Calculated properties

IrGe2 [Fm-3m], neutral Ge vacancy, 24-atom cell by LAK -> DOS near EF (about ±0.4 eV) 0.460 states/eV per atom
BaMg2MnSe4 [P21/m] by r2SCAN -> largest single-site spin moment (m_max) 4.222 μ_B
CoPtNiAl [R3m] by PBEsol -> volume per atom 12.6 Å^3/atom
YAl2InN4 [P2/m] by PBEsol -> E_f -0.97 eV atom⁻¹